Simulation summary

Fe2Al (space group P-3m1, no. 164), (0001) surface plane, 7.6 Å film by HSE06 hybrid DFT (remark: doubtful) → work function 3.64 eV
Hf3AlN (space group Cmcm, no. 63), point defect W_Hf (15-fold site), 1 in 18 by r2SCAN meta-GGA → unit-cell edge length a 3.289 Å, unit cell dimension b 11.27 Å, c 8.826 Å, doped-site bond distance d_avg, averaged over the 2 nearest neighbours 2.229 Å, change in cell volume per atom -1.575 %
Ca3Mg4 (space group P63/m, no. 176), (0001) surface plane, 8.2 Å film by DFT (PBEsol) → average DOS within approximately ±0.2 eV of the Fermi level 0.947 states/eV per atom
kyanite (Al2SiO5), point defect Ru_Si (site 1 of 2), 1 in 4 by B1WC → calculated energy gap between occupied and unoccupied states 2.564 eV